| crystal | symmetry | system | theory | remark | result |
|---|---|---|---|---|---|
| amorphous Al2O3 | - | reaction Al-O + NH3 → Al-NH2 + H-O of one molecule with one Al-O bond, at one 1.82 Å bond picked as typical, with the attacked Al bonded to 5 O, and the leaving O to 3 Al at angles of 118° and 132° to the bond, with the molecule beside it, before it reacts | r2SCAN+rVV10 | a learned potential made the glass; other bonds change too | Bader charge on Al at the site of attack 2.48 e; Bader effective charge of the departing O atom -1.63 e; net atomic charge of the molecule's N from Bader analysis -1.46 e; AIM charge on the hydrogen atom being transferred 0.50 e |
| underdense amorphous InGaZnO₄ of density 5.24 g/cm³ | - | O atom (neighbours Ga at 1.87 Å (which has 4 O), In at 2.06 Å (4 O), Zn at 2.14 Å (4 O); 2.46 Å from the defect) at an O vacancy (charge +2; the missing O was bonded to 2 Ga and 1 Zn; nearest metals Zn at 1.7 Å, Ga at 2.6 Å, Ga at 2.8 Å, Ga at 3.6 Å and Ga at 3.7 Å) | r2SCAN ΔSCF | not checked against measurements; a learned potential made the glass; includes a lasting rearrangement of the glass; without the cell's charged background, about 0.2 eV higher per unit of positive charge | EB(O 1s) − ⟨EB(O 1s, defect-free film)⟩ 0.92 eV |
| Fe_5 on single-layer WSe₂ | - | lowest-energy structure found, unreacted with the surface | r2SCAN+rVV10 | this method missed its lab check | binding energy per atom relative to isolated adatoms (positive = bound) 1.30 eV; adatom detachment energy (one atom, final state an isolated adatom) 2.17 eV; per-atom energy with the bulk metal as zero 2.31 eV; mean adsorption energy per atom relative to free atoms (positive = exothermic) 2.57 eV |
| Mg-doped Mo(110) with 0.25 ML Mg substituted in the surface layer | - | - | RPBE | the added element's arrangement is assumed | electron work function 4.17 eV |
| wz-GaN with a cation-site La concentration of 16.7% | - | (0001) growth plane, +3% biaxial strain, disorder represented by a single quasi-random Ga₄₀La₈N₄₈ supercell | DFT (PBEsol) | the same calculation in r2SCAN+rVV10 missed its lab check | ε∞ (E ⊥ c) 7.08; high-frequency dielectric constant parallel to the c axis 7.00 |
| gaseous InCl2(SMe) | - | name: dichloro(methanethiolato)indium | ωB97M-V without VV10//ωB97X-D3(BJ) | not checked against measurements | static electronic polarizability (αxx + αyy + αzz)/3 14.7 Å3 |
| rhombohedral Sb₂Te₃ | R-3m | P-on-Te substitution, Wyckoff 6c, CN = 3 (Sb), d_avg = 3.00 Å, μi = μi(elemental phase) | r2SCAN+rVV10 with HSE06 band edges | an unsure finite-size correction; not checked against measurements | formation energy ΔEf with the Fermi level at the center of the bandgap 0.63 eV; preferred defect charge q with the electron chemical potential at mid-gap -1 e |
| the gas-phase dissociative electron attachment e⁻ + Si2H5 → SiH2⁻ + SiH3 | - | - | r2SCAN-D4//ωB97X-D3(BJ) | not checked against measurements | thermochemical onset at 0 K 1.27 eV |
| Nb₅Sr₂O₉ | P4/mmm | crystal structure from r2SCAN | LAK + Boltzmann transport with a constant mean free path | the same calculation in r2SCAN missed its lab check; so anisotropic that a polycrystal's value can lie far from the mean | single-band carrier concentration at 295 K from the absolute value of the mean RH 1.87 ×10²² cm⁻³; 295 K Hall mobility per nm of MFP 1.08 cm²/(V s) |
| gaseous RuI2(CO) | - | name: carbonyldiiodoruthenium | ωB97M-V//ωB97X-D3(BJ) | - | Ru 4d component of the MO hosting the attached electron after geometry relaxation of the anion 82 %; Ru 5s component of the MO hosting the attached electron after geometry relaxation of the anion 13 %; root-mean-square (RMS) radius of the orbital occupied by the extra electron in the geometry-optimized anion 1.3 Å |
| polar orthorhombic Hf₀.₅Zr₀.₅O₂ whose cation sites are 6.25% Al and 3.12% Ge, with 1.56% of the O sites vacant to compensate | - | unstressed, one Zr₁₅Hf₁₄Al₂GeO₆₃ special quasi-random structure, single-domain, long axis labelled 1, positive 3 along the polarization relative to the fluorite parent phase | DFT (r2SCAN) | not checked against measurements | e33 -1.50 C/m2; e31 -2.24 C/m2; e32 -1.73 C/m2; e15 -0.33 C/m2; e24 0.91 C/m2 |
| dissociation of adsorbed CH₃C(NH)NH₂ into adsorbed CH₃C(N)NH₂ and H on the Al/Co-terminated CoAl(110) surface | - | - | harmonic transition-state theory on rev-vdW-DF2 | this method missed its lab check on barriers | base-10 logarithm of the forward reaction rate constant in s⁻¹ at 200 °C 9.8; base-10 logarithm of the forward reaction rate constant in s⁻¹ at 300 °C 10.4; base-10 logarithm of the forward reaction rate constant in s⁻¹ at 400 °C 10.9; log10 of the backward rate constant in site⁻¹ s⁻¹ at 300 °C and unit coverages 1.1; log10 of the reaction probability per incident gas molecule at 300 °C 0.0 |
| Nb(110) + 7.3 F nm⁻² (terrace) | - | etch step *NbOF + *F → NbOF2(g) (the Nb is an adatom, and takes F from the terrace), 1.23 nm^2 surface supercell | RPBE//r2SCAN+rVV10 | not checked against measurements; the open-shell product is less sure | Ea,overall (largest rise from any state to a later one, incl. desorption) 2.60 eV |
| protonolysis reaction SiH₂Cl₂(g) + HI(g) → SiHCl₂I(g) + H₂(g) | - | - | transition-state theory with Eckart tunneling on PBE0-D3(BJ)//ωB97X-D3(BJ) | the same calculation in ωB97M-V missed its lab check on rates | log10 of the high-pressure-limit rate constant (cm³ molecule⁻¹ s⁻¹) at 100 °C -32.2; log10 of the high-pressure-limit rate constant (cm³ molecule⁻¹ s⁻¹) at 200 °C -28.1; log10 of the high-pressure-limit rate constant (cm³ molecule⁻¹ s⁻¹) at 300 °C -25.4; log10 of the high-pressure-limit rate constant (cm³ molecule⁻¹ s⁻¹) at 400 °C -23.4 |
| a-SiO₂ | - | one N2 molecule, bottleneck of one cell, ring = 9 Si + 9 O, d(bottleneck center–nearest atom) = 2.58 Å in the unperturbed host, guest–host d_min = 2.75 Å for N···O | r2SCAN+rVV10 | a learned potential made the glass | site-to-site jump distance across the barrier 4.9 Å; max net atomic shift over the hop (glass atoms only) 0.2 Å; ETS − E(shallower site) for that single hop at coarser settings 0.01 eV; energy barrier for that single jump from its lower-energy side at coarser settings 0.29 eV |
| amorphous oxide with a metal composition of In:Ga:Zn = 10:1:1 | - | In atom (bonded to 5 O; 2.81 Å from the defect) at interstitial H (charge -1; as a hydroxyl; nearest metals In at 2.6 Å, In at 2.6 Å, In at 2.8 Å, In at 2.9 Å and In at 3.0 Å) | LAK on r2SCAN geometries | such values missed their lab check, which had only other elements; a learned potential made the glass; it may ionize in a larger cell; metals trap two of the electrons, and in HSE06 such forms are almost never as stable as charge +1; includes a lasting rearrangement of the glass | ¹¹⁵In nuclear quadrupole coupling constant (C_Q) 155 MHz |